First-principles data

[r2SCAN+rVV10] hexagonal AcBr3 (actinium tribromide) (P63/m) (remark: without LO-TO splitting): top optical phonon = 155 cm-1
[HSE06+SOC] cubic CsYbBr3 (Pm-3m), holes (remark: The holes are so heavy that they may hop rather than move in bands, which the calculation assumes): Seebeck coefficient at 300 K (doping 1e+18 per cm³) = 831 μV/K, Seebeck coefficient at 300 K (doping 1e+19 per cm³) = 633 μV/K, Seebeck coefficient at 300 K (doping 1e+20 per cm³) = 435 μV/K, Seebeck coefficient at 300 K (doping 1e+21 per cm³) = 239 μV/K
[DFT (r2SCAN)] monoclinic NaSr2PuO6 (P21/c), at 600 kelvin: median free path (heat carriers) = 8.1 nm, median speed (heat carriers) = 2.4 km/s, median lifetime (heat carriers) = 3.4 ps
[HSE06+SOC] monoclinic ZrTi2O6 (Cm), holes: Seebeck coefficient at 900 K (doping 1e+18 per cm³) = 873 μV/K, Seebeck coefficient at 900 K (doping 1e+19 per cm³) = 675 μV/K, Seebeck coefficient at 900 K (doping 1e+20 per cm³) = 476 μV/K, Seebeck coefficient at 900 K (doping 1e+21 per cm³) = 279 μV/K
[DFT (r2SCAN)] wurtzite-stannite Li2CdGeS4, at 600 kelvin: frequency below which heat is carried (50%) = 33 cm-1, frequency below which heat is carried (90%) = 106 cm-1
[DFT (r2SCAN)] aragonite-type praseodymium borate, at 300 kelvin: lattice thermal conductivity = 4.2 W/(m K), isotopically pure lattice thermal conductivity = 4.6 W/(m K), lattice thermal conductivity in 100 nm grains = 3.2 W/(m K), lattice thermal diffusivity = 1.8 mm²/s, isochoric heat capacity = 2.29 MJ/(m³ K), heat capacity weighted anharmonic linewidth percent of frequency = 2.5
[DFT (r2SCAN)] triclinic Li3Al(BO3)2 (P-1), at 300 kelvin: median free path (heat carriers) = 33 nm, median speed (heat carriers) = 3.8 km/s, median lifetime (heat carriers) = 7.1 ps
[DFT (r2SCAN)] Zn2NF (I-42d): powder d = 2.27 pm/V, largest d with pump and harmonic polarised alike = 3.10 pm/V, Miller ratio = 0.049 pm/V